DFT results

In the lab, GdScO3 (perovskite, Pnma) shows a density of 6.638 g/cm³ (from unit-cell volume). Calculations on GdScO3 (space group P6_3/mmc, hexagonal) with r2SCAN meta-GGA yield an energy above the convex hull of 42 meV per atom, a cohesive energy of the solid of 7.07 eV per atom and a volumetric mass density of 5.98 g/cc.

With r2SCAN meta-GGA, we obtain for a (110)-oriented Al2WO6 surface (space group P4_2/mnm, tetragonal) (terminated by O (out of 3 O), with 2 O (out of 3 O) and Al4W2O6 beneath, from the bulk band edges) a valence band maximum below the vacuum level of 7.98 eV.